## hydroxylated α-Al$_{2}$O$_{3}$(0001) surface with 15.3 bridging OH groups per nm², F atom (bonded to Al; one of 3 alike) of intact adsorbed AlF3, coverage = 0.73/nm2
HSE06 ΔSCF on r2SCAN+rVV10 geometries results
remark: not checked against measurements
ΔE$_{B}$(F 1s) relative to Al-bonded F in AlF$_{3}$ gas: -3.19 eV

## a-InGaZnO$_{4}$ functionalized with OH at 6.9 groups/nm², F atom (bonded to Ga of the surface; accepting an H bond from O) of reacted NF3 (split into FNO (with O from the slab, with no bond to the surface), F (on Ga and Zn) and F (on Ga)), coverage = 0.86/nm2
HSE06 ΔSCF on r2SCAN+rVV10 geometries results
remark: not checked against measurements; one small patch, and a learned potential made the glass; the surface is metastable, as it has a lower form; other products may be lower
ΔE$_{B}$(F 1s) relative to N-bonded F in NF$_{3}$ gas: -5.69 eV

## bare NiSi(010), in the setting Pnma, whose b is the shortest axis, F atom (bonded to C; one of 6 alike) of intact adsorbed hexafluoroacetylacetone (enol), coverage 0.89 per nm²
RPBE ΔSCF on r2SCAN+rVV10 geometries results
remark: not checked against measurements; the thin slab distorts; the surface is metastable, as it has a lower form
core-level F 1s binding-energy shift (relative to F bonded to C in gaseous Hhfac, 1.35 Å from its heavy neighbour, after adding the adsorbate-free surface's work function): -1.93 eV

## amorphous SiO2 with 2.1 OSiMe3 and 2.1 OH per nm², F atom (bonded to Si of the surface) of reacted MoF6 (split into CH3F5Mo (with CH3 from the slab, with no bond to the surface) and F (on Si)), coverage = 0.69/nm2
r2SCAN ΔSCF on r2SCAN+rVV10 geometries results
remark: not checked against measurements; one small patch, and a learned potential made the glass; the surface is metastable, as it has a lower form; other products may be lower
ΔE$_{B}$(F 1s) relative to Mo-bonded F in MoF$_{6}$ gas: -1.50 eV
initial-state F 1s chemical shift referenced to Mo-bonded F in the free MoF$_{6}$ molecule: -1.66 eV
final-state component ΔE$_{final}$ of the F 1s shift from F bonded to Mo in MoF$_{6}$ gas: 0.16 eV

## Si(100)-(2×1), with one Cl on each dimer atom, F atom (bonded to Si of the surface; F-surface Si 1.64 Å) of reacted F2 (split into 2 × F (on Si)), coverage 0.85 per nm²
HSE06 ΔSCF on r2SCAN+rVV10 geometries results
remark: not checked against measurements; other products may be lower
F 1s XPS chemical shift referenced to the F-bonded F atom of gas-phase F$_{2}$: -5.00 eV

## clean monoclinic ZrO$_{2}$(-111) slab, F atom (in F3Si; bonded to Si, and to Zr of the surface) of reacted SiF4 (split into F3Si (on O and Zr) and F (on Zr)), coverage = 0.75/nm2
HSE06 ΔSCF on r2SCAN+rVV10 geometries results
remark: not checked against measurements; other products may be lower
ΔE$_{B}$(F 1s) relative to Si-bonded F in SiF$_{4}$ gas: -1.71 eV

## GaN (gallium nitride), $\mathrm{F_{N}}$-$\mathrm{Sn_{Ga}}$ associate, charge +1, atom: F with 3 Ga at 2.01 to 2.08 Å and 2 N at 2.56 Å, part of the defect
PBEsol ΔSCF on r2SCAN geometries results
remark: such values missed their lab check, which had only other elements
F 1s XPS chemical shift vs. F on the N site (q = +2): -1.21 eV

## (2×2)-O_hcp/Ru(0001) at θ_O = 0.25, F atom (bonded to Hf, and to Ru of the surface; one of 2 alike) of intact adsorbed HfF4, coverage = 0.99/nm2
PBEsol ΔSCF on r2SCAN+rVV10 geometries results
remark: not checked against measurements
F 1s binding energy shift relative to F bonded to Hf in gas-phase HfF$_{4}$ (work function of the adsorbate-free surface added): -3.29 eV

## Mo(110)-(2×1) with 0.5 ML of O in threefold hollow sites, F atom (in F5W; bonded to W, and to Mo of the surface; one of 2 alike) of the adsorbed product of the step WF6 → WF5* + F*, coverage = 0.89/nm2
r2SCAN ΔSCF on r2SCAN+rVV10 geometries results
remark: not checked against measurements; the product may have lower forms
F 1s binding energy shift relative to F bonded to W in gas-phase WF$_{6}$ (work function of the adsorbate-free surface added): -3.94 eV
F 1s XPS shift due to initial-state effects, relative to W-bound F in WF$_{6}$ vapor, after adding the work function of the surface without adsorbate: -0.97 eV
screening term in ΔE$_{B}$(F 1s) relative to W-bound F in WF$_{6}$(g), with the adsorbate-free work function φ added to the Fermi-referenced E$_{B}$: -2.97 eV

## clean monoclinic HfO$_{2}$(-111) slab, F atom (bonded to S, and to Hf of the surface) of intact adsorbed SF6, coverage = 0.76/nm2
HSE06 ΔSCF on r2SCAN+rVV10 geometries results
remark: not checked against measurements; less sure, as electrons probably drifted into a level that the hole pulls down
ΔE$_{B}$(F 1s) relative to S-bonded F in SF$_{6}$ gas: -0.68 eV

## bare NiAl(110), F atom (bonded to Ti) of intact adsorbed TiF4, coverage 1.08 per nm²
r2SCAN ΔSCF on r2SCAN+rVV10 geometries results
remark: not checked against measurements
F 1s binding energy shift relative to F bonded to Ti in gas-phase TiF$_{4}$ (work function of the adsorbate-free surface added): -3.74 eV
F 1s XPS shift due to initial-state effects, relative to Ti-bound F in TiF$_{4}$ vapor, after adding the work function of the surface without adsorbate: -0.87 eV
screening term in ΔE$_{B}$(F 1s) relative to Ti-bound F in TiF$_{4}$(g), with the adsorbate-free work function φ added to the Fermi-referenced E$_{B}$: -2.87 eV

## Ir(111)-(2×2) with 0.25 ML of O in fcc sites, F atom (bonded to W, and to Ir of the surface; one of 2 alike) of intact adsorbed WF6, coverage = 0.98/nm2
r2SCAN ΔSCF on r2SCAN+rVV10 geometries results
remark: not checked against measurements; partly dissociated, with a bond stretched by over 18%; a bond of the surface opens
F 1s binding energy shift relative to F bonded to W in gas-phase WF$_{6}$ (work function of the adsorbate-free surface added): -4.57 eV
F 1s XPS shift due to initial-state effects, relative to W-bound F in WF$_{6}$ vapor, after adding the work function of the surface without adsorbate: -1.73 eV
screening term in ΔE$_{B}$(F 1s) relative to W-bound F in WF$_{6}$(g), with the adsorbate-free work function φ added to the Fermi-referenced E$_{B}$: -2.84 eV

## ZnO (zinc oxide), $\mathrm{F_{O}}$-$\mathrm{V_{O}}$ associate, charge +1, atom: F with 4 Zn at 2.14 to 2.32 Å, part of the defect
HSE06 ΔSCF on r2SCAN geometries results
remark: such values missed their lab check, which had only other elements
F 1s XPS chemical shift vs. F on the O site (q = +1): -0.21 eV

## HfZrO$_{4}$ (HZO) (#7), $\mathrm{F_{O}}$-$\mathrm{V_{Zr}}$ associate, polar orthorhombic phase, Hf and Zr in alternate (001) planes, charge -3, on the O site with 2 Zr at 2.04 to 2.16 Å and 1 Hf at 2.13 Å, atom: F with 1 Hf at 2.11 Å, 1 Zr at 2.19 Å and 2 O at 2.46 to 2.71 Å, part of the defect
PBEsol ΔSCF on r2SCAN geometries results
remark: such values missed their lab check, which had only other elements
F 1s XPS chemical shift vs. F on the O site (q = +1): -1.73 eV

## clean TiN(100), F atom (bonded to C; one of 4 alike) of intact adsorbed hexafluorobutadiene, coverage = 0.86/nm2
PBEsol ΔSCF on r2SCAN+rVV10 geometries results
remark: not checked against measurements; partly dissociated, with a bond stretched by over 18%; at best metastable, as a reacted form is lower
F 1s BE shift (adsorbate-free surface's work function added, ref. C-bound F in C$_{4}$F$_{6}$ gas, 1.31 Å from its non-H neighbor): -5.05 eV

## β-Si$_{3}$N$_{4}$(0001) surface with 6.0 NH$_{2}$ and 6.0 NH groups per nm², F atom (bonded to C; 1.7 Å above the adsorbate-free surface's top heavy atom; one of 3 alike) of intact adsorbed hexafluoroacetylacetone (enol), coverage = 0.67/nm2
PBEsol ΔSCF on r2SCAN+rVV10 geometries results
remark: not checked against measurements; at best metastable, as a reacted form is lower
core-level shift (CLS) of F 1s with respect to F bound to C and 1.34 Å from its heavy neighbour in the free hexafluoroacetylacetone molecule: -2.74 eV

## clean CoSi$_{2}$(111) surface with Si–Co–Si trilayer termination, F atom (bonded to Si of the surface; one of 3 alike) of reacted NF3 (split into N (on Co and Si) and 3 × F (on Si)), coverage = 0.91/nm2
PBEsol ΔSCF on r2SCAN+rVV10 geometries results
remark: not checked against measurements; other products may be lower
F 1s binding energy shift relative to F bonded to N in gas-phase NF$_{3}$ (work function of the adsorbate-free surface added): -4.72 eV

## clean RuAl(110), F atom (bonded to Al and Ru of the surface) of reacted XeF2 (split into Xe (on Ru), F (on Al) and F (on Al and Ru)), coverage = 1.00/nm2
r2SCAN ΔSCF on r2SCAN+rVV10 geometries results
remark: not checked against measurements; other products may be lower
F 1s binding energy shift relative to F bonded to Xe in gas-phase XeF$_{2}$ (work function of the adsorbate-free surface added): -2.51 eV
F 1s XPS shift due to initial-state effects, relative to Xe-bound F in XeF$_{2}$ vapor, after adding the work function of the surface without adsorbate: 0.05 eV
screening term in ΔE$_{B}$(F 1s) relative to Xe-bound F in XeF$_{2}$(g), with the adsorbate-free work function φ added to the Fermi-referenced E$_{B}$: -2.56 eV

## bare cubic TaN(100), distorted, F atom (in F2S; bonded to S; one of 2 alike) of reacted SF6 (split into F2S (on Ta) and 4 × F (on Ta)), coverage 0.65 per nm²
RPBE ΔSCF on r2SCAN+rVV10 geometries results
remark: not checked against measurements; the thin slab distorts; the surface is metastable, as it has a lower form; the slab is probably too thin, so it may be 0.4 eV off; other products may be lower
F 1s binding energy shift relative to F bonded to S in gas-phase SF$_{6}$ (work function of the adsorbate-free surface added): -5.44 eV

## clean AlN(10-10), F atom (in F4W; bonded to W; F-W 1.83 Å) of reacted WF6 (split into F4W (on Al and N) and 2 × F (on Al)), coverage = 1.08/nm2
PBEsol ΔSCF on r2SCAN+rVV10 geometries results
remark: not checked against measurements; other products may be lower
ΔE$_{B}$(F 1s) relative to W-bonded F in WF$_{6}$ gas: -3.79 eV

## clean anatase TiO$_{2}$(101) surface, F atom (bonded to Ti of the surface) of reacted MoF6 (split into F5Mo (on O and Ti) and F (on Ti)), coverage = 0.86/nm2
PBEsol ΔSCF on r2SCAN+rVV10 geometries results
remark: not checked against measurements; other products may be lower
ΔE$_{B}$(F 1s) relative to Mo-bonded F in MoF$_{6}$ gas: -3.66 eV

## clean (110) surface of tungsten, F atom (bonded to C; one of 5 alike) of intact adsorbed hexafluoroacetylacetone (enol), coverage = 0.88/nm2
PBEsol ΔSCF on r2SCAN+rVV10 geometries results
remark: not checked against measurements
core-level F 1s binding-energy shift (relative to F bonded to C in gaseous Hhfac, 1.34 Å from its heavy neighbour, after adding the adsorbate-free surface's work function): -2.09 eV